Simulation summary

[r2SCAN+rVV10] Ba7I2Br12 in P-6, #174: G = 11.3 GPa, elastic modulus (E) = 30.0 GPa, Poisson's ratio (μ) = 0.33, calculated density = 4.88 g/cm³, bulk modulus −V(∂P/∂V) = 29.4 GPa, universal anisotropy = 0.08
[r2SCAN meta-GGA] Na3GaB4O9 in P21/m: electric field gradient (EFG) Vzz at gallium nuclei = 3.06 ×10²¹ V/m², electric field gradient asymmetry η at the gallium nucleus = 0.83, Ga quadrupolar coupling magnitude = 12.6 MHz, highest nuclear quadrupole resonance frequency of gallium = 7.01 MHz